Simulation summary

1. orthorhombic Al$_{3}$CuGa$_{4}$La$_{2}$ [C222], Sn incorporated on the Ga sublattice (site 2 of 3), site fraction 1/12: SG4 density of electronic states g(E) within roughly 0.4 eV on either side of the Fermi level 0.349 states/eV per atom